Calculated properties

Formula, Symmetry, Method, Result
L12 InPt₃, "Pm-3m, #221", MACE-MPA-0 (machine-learned potential), minimum optical phonon frequency ω_min at the Γ point (imaginary modes negative) 87.94 cm⁻¹
Mg-La-Co compound Mg₁₁La₅Co₆, "Cmmm, #65", PBE, largest atomic spin magnetic moment 0.590 μB